DFT results

rev-vdW-DF2//r2SCAN+rVV10 predicts that the reaction H(g) + Cl* → HCl(g) (abstraction by a radical) at a surface C atom on diamond (111) (H-terminated apart from the reacting site) (neighbouring C atom carrying H, lateral cell area 0.88 nm²) (remark: r2SCAN+rVV10 missed its lab check on barriers; no saddle was found) has an E_a,overall incl. desorption (largest energy increase from any state to a later one) of 0.19 eV. transition-state theory on rev-vdW-DF2//r2SCAN+rVV10 gives the reaction O-H* + Ru(tmm)(CO)3 → O-Ru(CO)3(tmm·H)* (Ru(tmm)(CO)3 = tricarbonyl(trimethylenemethane)ruthenium) on amorphous Al2O3 with 7.2 OH/nm² (1.11 nm² slab cell, gas phase at 10 Pa) (remark: this method missed its lab check on sticking probabilities; a lower path may exist; one patch of a glass that a learned potential made; the slab has a lower form; with estimated vibrations) a log10 of the first-order rate constant for reaction of the adsorbed species, in s⁻¹, at 250 °C of 3.0. optB88-vdW//rev-vdW-DF2 predicts that the loss of one H atom from adsorbed CCOH to the Ru(10-11) surface, leaving CCO* and H* (remark: not checked against measurements) has a reaction energy at infinite separation of the adsorbed species of -0.70 eV. DD-PBE0 on HSE06 geometries gives the (V(N)–C(N)) defect complex in AlN (charge +3, spin 1/2, about Cs symmetry, nucleus: Al with 3 N at 1.88 to 1.89 Å and 1 C at 1.93 Å, 1.93 Å from the atom with the most spin) a ²⁷Al quadrupolar coupling constant of -3.78 MHz and a local spin population from Voronoi analysis of 0.003 electrons. r2SCAN+rVV10 gives one NO molecule in densified a-SiO2 (closest guest–host pair N···O at 2.23 Å, in one cell's bottleneck, bounded by a ring of 7 Si plus 7 O and centred 1.9 Å from the nearest atom of the glass without the guest) (remark: not checked against measurements; the glass is a bond-switching model; the search can miss sites where the gas takes an electron or reacts; a lower path may be missing) a permeation barrier (highest point on the lowest-barrier path through the glass, relative to the free gas) of 1.96 eV, an E_a for diffusion (highest transition state on the easiest route through the glass vs. the most stable site) of 1.94 eV and a ZPE correction to the permeation barrier of 0.07 eV. scalar-relativistic Hartree-Fock gives an isolated pair of neutral O and Tc atoms (lowest electronic state found, relative to the separate atoms) (remark: not checked against measurements) a two-body interaction energy at 0.45 Å separation of 943.1 eV, a two-body interaction energy at 0.5 Å separation of 701.4 eV, a two-body interaction energy at 0.6 Å separation of 390.2 eV, a two-body interaction energy at 0.7 Å separation of 212.9 eV, a two-body interaction energy at 0.8 Å separation of 116.9 eV and a two-body interaction energy at 0.9 Å separation of 65.12 eV. rev-vdW-DF2 predicts that an adlayer of OH on Al/Rh-terminated RhAl(110) (1.01 nm² cell) has a work function Φ at 1.0 nm⁻² of 4.54 eV, an adsorbate Bader charge, averaged over the adlayer, at 1.0 adsorbates/nm² of -0.85 e, a work function Φ at 4.0 nm⁻² of 3.39 eV and an adsorbate Bader charge, averaged over the adlayer, at 4.0 adsorbates/nm² of -0.86 e. r2SCAN ΔSCF on r2SCAN+rVV10 geometries predicts that a C atom (bonded to 2 H, C and S) of intact adsorbed EtSH on bare (0001) face of beta-Si3N4 (surface concentration Γ = 0.67 nm⁻²) (remark: not checked against measurements; the surface is metastable, as it has a lower form; at best metastable, as a reacted form is lower) has a core-level C 1s binding-energy shift (relative to C bonded to 2 H, C and S in gaseous EtSH) of -0.12 eV, an initial-state part of the C 1s shift (relative to C bonded to 2 H, C and S in gaseous EtSH) of 1.35 eV and a final-state (screening) part of the C 1s shift (relative to C bonded to 2 H, C and S in gaseous EtSH) of -1.47 eV. ωB97M-V/SMD//B3LYP-D4 gives the conversion of H2O2 + Ge(OH)3(NHGe(OH)3) to Ge(OH)3(OOH) + Ge(OH)3(NH2) in water (1 molar in pure water, molecules treated as undissociated, explicit solvent omitted) (remark: checked against only a few measurements) a reaction free energy at 25 °C of -1.3 kJ mol⁻¹ and a ΔE_rxn (electronic) of 10.8 kJ mol⁻¹. HISS + transition-state theory with r2SCAN prefactors gives substitutional H on an O site (H_O) in low-density amorphous InGaZnO4 (4.75 g/cm³) (mean across sites) (remark: a learned potential made the glass; not checked against measurements) a log10 k_hop(100 °C) in s⁻¹, minimum-E_a transfer of H from a metal cation to a lattice oxygen giving OH, charge state +1 of -5.0, a log10 k_hop(250 °C) in s⁻¹, minimum-E_a transfer of H from a metal cation to a lattice oxygen giving OH, charge state +1 of 0.2 and a log10 k_hop(400 °C) in s⁻¹, minimum-E_a transfer of H from a metal cation to a lattice oxygen giving OH, charge state +1 of 3.2. HSE06 (partly with r2SCAN force constants) + T-matrix and Boltzmann transport gives an As(Ga) center in corundum-type Ga2O3 (direction-averaged, at a neutral defect density of 1e20 cm^-3) (remark: the same calculation in r2SCAN missed its lab check; may not be converged in the phonon mesh) a lattice thermal conductivity at 300 K with defect scattering from the mass difference only of 14.7 W/(m K) and a phonon thermal conductivity at 300 K with defect-induced force-constant changes but no mass difference of 12.4 W/(m K). HSE06 on r2SCAN geometries gives a Ga atom (bonded to 4 O; 3.97 Å from the defect) at interstitial H (charge -1; as H on metal; nearest metals Ga at 1.6 Å, In at 2.5 Å, Zn at 3.3 Å, Zn at 3.3 Å and In at 3.3 Å) in amorphous In-Ga-Zn oxide (In:Ga:Zn = 2:2:1) (remark: such values missed their lab check; a learned potential made the glass; usually not the lowest form at this charge) a NQCC C_Q for Ga-71 of -17.6 MHz. r2SCAN with HSE06 band edges predicts that a Cl(i) center in monoclinic ordered In0.125Al0.875N in No. 8 (ordered alloy phase, element-referenced chlorine chemical potential: -1.95 eV) (remark: a lower state may be missing; not converged with the cell's size; not checked against measurements) has a formation energy at the VBM for charge state +1 of 4.78 eV, a formation energy at the VBM for charge state 0 of 7.80 eV, a formation energy at the VBM for charge state -1 of 11.13 eV and a formation energy with the Fermi level at midgap of 7.04 eV. r2SCAN+rVV10 predicts that wurtzite Al0.75Sc0.25N with 8.33% B on the cation sublattice ((0001) film, equibiaxial strain -3%, one SQS realization, cell contents Al32Sc12B4N48) (remark: not checked against measurements) has an ε_⊥^S (static, E ⊥ c) of 9.89 and a c-axis static dielectric constant, strain-clamped of 11.08. transition-state theory on rev-vdW-DF2//r2SCAN+rVV10 gives the reaction SiMe3(NMe2) → C5H14NSi* + H* (by C-H scission; SiMe3(NMe2) = (dimethylamino)trimethylsilane) on bare WC(0001), ending in W (0.88 nm² slab cell, gas phase at 10 Pa) (remark: this method missed its lab check on sticking probabilities; a lower, reacted state exists) an Arrhenius parameter E_a for the rate constant from the adsorbed state at 250 °C of 0.18 eV, a log10 of the first-order rate constant for reaction of the adsorbed species, in s⁻¹, at 250 °C of 10.1, a log k_b (base 10, backward reaction, s⁻¹) at 250 °C of -4.5 and a decadic logarithm of the reaction probability per incident molecule at 250 °C of 0.0. RPBE predicts that a Mn(Cu) center in Cu (remark: the same calculation in PBEsol missed its lab check) has a trace of the relaxation volume tensor of 2.9 Å^3, a slope of the defect formation energy versus biaxial strain in the (111) plane (tensile positive) of -29 meV/% and a dE_f/dε (uniaxial stress ∥ [100], tensile ε > 0) of -4 meV/%. RPBE predicts that P occupying Al sites at the (211) twin boundary of θ-CuAl2 (one impurity atom per 0.74 nm²) (remark: not checked against measurements; a lower, rearranged form isn't counted) has a Rice-Wang strengthening energy per solute atom (positive = strengthening, negative = embrittling), solute in its most stable site on either fracture surface of -0.51 eV. r2SCAN meta-GGA predicts that an O atom (bonded to 3 Ga; 3.72 Å from the defect) at interstitial H (charge +1; as a hydroxyl; nearest metals In at 2.4 Å, Ga at 2.5 Å, In at 2.6 Å, Ga at 3.0 Å and Ga at 3.4 Å) in non-crystalline In-Ga oxide of metal composition In:Ga = 1:5 (remark: not checked against measurements; a learned potential made the glass; without the cell's charged background, about 0.2 eV higher per unit of positive charge; with the core hole its sign may differ) has an initial-state contribution to the O 1s binding energy shift from the average over O atoms in the defect-free film of -0.33 eV and an O 1s binding energy shift without final-state effects, relative to the same atom in the absence of the defect of 0.27 eV. DD-PBE0 gives interstitial H in amorphous In-Ga-Zn oxide (In:Ga:Zn = 2:1:1) (171-atom sample no. 5) (remark: a learned potential made the glass; not checked against measurements) an energy below the CB edge at which the formation energies of the most stable +1 site and the most stable -1 site cross (hydride only for charge -1) of -0.72 eV and an energy separation E_C − E_T for the +1/-1 transition between the lowest-energy sites of the two charge states of -0.39 eV. r2SCAN meta-GGA gives a Li(Ga) center in GaN (charge 0, Cs but nearly C3v symmetry, local vibrational mode: the 3rd highest of 5, mostly of atoms other than the defect's Li, in a phonon gap) a normalized kinetic energy distribution (KED) weight in the mode for a neighboring N atom 2.16 Å away from the defect's Li of 0.63, a normalized kinetic energy distribution (KED) weight in the mode for a neighboring N atom 2.10 Å away from the defect's Li of 0.08, a fraction of the mode's kinetic energy on a nearby Ga atom of 0.06 and a fractional contribution of the defect's lithium atom to the kinetic energy of the mode of 0.05. r2SCAN+rVV10//rev-vdW-DF2 predicts that SiHI3* → SiI3* + H* on the Si-terminated Mo3Si(110) surface (remark: not checked against measurements) has a reaction energy at infinite separation of the adsorbed species of -0.14 eV. HSE06 on r2SCAN geometries gives an O atom (bonded to 1 In, 1 Ga and 1 Zn; 3.20 Å from the defect) at an O vacancy (charge 0; the missing O was bonded to 2 In, 1 Ga and 1 Zn; nearest metals Zn at 1.5 Å, In at 1.9 Å, Ga at 2.5 Å, In at 2.6 Å and Zn at 3.1 Å) in amorphous In-Ga-Zn oxide (In:Ga:Zn = 2:1:2) (remark: such values missed their lab check; a learned potential made the glass; the sign means little, as η is near 1) a ¹⁷O C_Q of 4.07 MHz. PBEsol ΔSCF on r2SCAN+rVV10 geometries gives a surface Hf atom (bonded to 6 O, and to Cl of the adsorbate; 3.1 Å below the adsorbate-free surface's top heavy atom) beside intact adsorbed HfCl4 on amorphous HfO2 with 6.7 OH groups/nm² (surface concentration Γ = 0.84 nm⁻²) (remark: its lab check passed, but had no case like this; one small patch, and a learned potential made the glass; less sure for a transition metal in a compound) a Hf 4f7/2 core-level shift with respect to the substrate line of 0.50 eV. LAK on r2SCAN geometries predicts that an O atom (bonded to 1 In, 1 Ga and 2 Zn; 3.28 Å from the defect) at an O vacancy (charge 0; the missing O was bonded to 1 In, 1 Ga and 1 Zn; nearest metals Ga at 1.4 Å, Zn at 1.5 Å, In at 2.8 Å, Ga at 3.3 Å and Zn at 3.5 Å) in amorphous In-Ga-Zn oxide (In:Ga:Zn = 1:1:4) (remark: such values missed their lab check; a learned potential made the glass) has a ¹⁷O C_Q of -3.49 MHz. LAK on r2SCAN geometries predicts that an O atom (bonded to 2 In and 1 Ga; 2.69 Å from the defect) at interstitial H (charge +1; as a hydroxyl; nearest metals Zn at 2.4 Å, In at 2.6 Å, Ga at 2.7 Å, In at 3.1 Å and In at 3.1 Å) in amorphous In-Ga-Zn oxide (In:Ga:Zn = 3:1:1) (remark: such values missed their lab check; a learned potential made the glass; the sign means little, as η is near 1) has a ¹⁷O C_Q of -4.45 MHz. r2SCAN meta-GGA gives the asymmetric 53° grain boundary (-3 -15 1)/(-1 -15 3) in C49 ZrSi2 (remark: not checked against measurements; a lower structure may exist) a grain boundary energy per unit area of 1.28 J/m^2. detailed balance with unit sticking on RPBE//rev-vdW-DF2 gives AlI adsorbed on Al/Sc-terminated Al3Sc(111) (remark: the same calculation in rev-vdW-DF2 missed its lab check on binding energies) a log10 k_des (s⁻¹) at 200 °C of -2.9, a log10 k_des (s⁻¹) at 300 °C of 0.4 and a log10 k_des (s⁻¹) at 400 °C of 2.7. r2SCAN meta-GGA predicts that an N vacancy with added 2 H near the interface of Si3N4 on Si(001) (0.1 Å deep in Si, measured from interface 1) (remark: one site in one model; not checked against measurements) has a total energy gain from adding 2 free H atoms, charge state +1 throughout of 6.35 eV, a total energy gain from adding 2 free H atoms, charge state 0 throughout of 6.23 eV, a total energy gain from adding 2 free H atoms, charge state -1 throughout of 5.81 eV, a binding energy (positive if bound) relative to 2 free H atoms (Fermi level at the VBM of Si) of 6.35 eV, a binding energy (positive if bound) relative to 2 free H atoms (Fermi level at mid-gap of Si) of 6.23 eV and a binding energy (positive if bound) relative to 2 free H atoms (Fermi level at the CBM of Si) of 6.02 eV. LDA on r2SCAN+rVV10 geometries gives a vacuum-separated ZrO2 (010) slab containing 2 cation layers and constructed from the monoclinic structure (space group P21/c) (unpassivated) (remark: not checked against measurements; it may have no barrier to the lower form; only metastable) a surface energy per unit area (mean of both faces) of 2.25 J/m^2, an energy difference E − E_m (m: bulk monoclinic P21/c phase) of 1880.8 meV per cation and a magnitude of the vacuum-level offset between the two faces of 0.06 eV. r2SCAN-D4//ωB97X-D3(BJ) predicts that the gas-phase dissociative ionization e⁻ + MoCp2Cl → MoCpCl + Cp⁺ + 2 e⁻ (remark: not checked against measurements) has a thermodynamic threshold energy at 0 K of 11.62 eV. HSE06 on r2SCAN+rVV10 geometries gives O-deficient, Gd-doped monoclinic ZrO2 (P21/c), 6.25% of cation sites holding Gd and 1.56% of O sites empty for charge neutrality (epitaxially strained to the (001) plane of the polar phase at +2% biaxial strain, in its own lowest-energy orientation, single Zr30Gd2O63 SQS) (remark: not checked against measurements; 4f levels left out) a HOMO energy relative to the polar Pca2_1 film, anion-aligned of 0.07 eV and a CBM position referenced to the CBM of the polar Pca21 film, using anion alignment of 0.26 eV. r2SCAN ΔSCF predicts that a Ga atom (neighbours O at 1.84, 1.85 and 1.86 Å; H at 1.61 Å; nearest metal In at 3.03 Å; 1.61 Å from the defect) at an O vacancy holding two H (charge 0; as two H on metals; the missing O was bonded to 1 In, 1 Ga and 2 Zn; nearest metals Ga at 1.9 Å, Zn at 2.1 Å, Zn at 2.1 Å, In at 2.4 Å and Zn at 3.3 Å) in a-InGaZnO (In:Ga:Zn = 2:1:3) (remark: not checked against measurements; a learned potential made the glass) has a Ga 2p BE shift vs. mean Ga BE of the defect-free film of 0.08 eV.